Calculated properties

## K2CaMgF6 (space group Fm-3m)
DFT (r2SCAN) results
formation energy: -3.64 eV/atom